DFT results

Nb₂S₇Se₃Sn₃ (Cm), 2D sheet, 2L by r²SCAN+D3(BJ) -> cleavage energy 0.33 J m⁻²
Ga₃Ge₂Y₃Zn (P31m) by PBEsol -> average DOS within approximately ±0.4 eV of the Fermi level 0.381 states/eV per atom
Cu₂PS₄ (I4̄2m) by PBEsol -> atomic volume 18.6 A^3/atom
Ag₂MgSSiTe₃ (Cm) by PET-MAD-S 1.6+D3(BJ) (machine-learned potential) -> polycrystalline shear modulus in the Voigt-Reuss-Hill approximation 14.44 GPa, polycrystalline Young's modulus (Hill) 39.35 GPa, highest Γ-point phonon frequency of the simulation cell 450.4 cm^-1, ΔE_mix vs. I4̄2m MgAg₂SiTe₄ and I4̄2m MgAg₂SiS₄ 18.27 meV atom⁻¹, Hill-averaged Poisson ratio 0.363, polycrystalline longitudinal sound velocity 3.633 km/s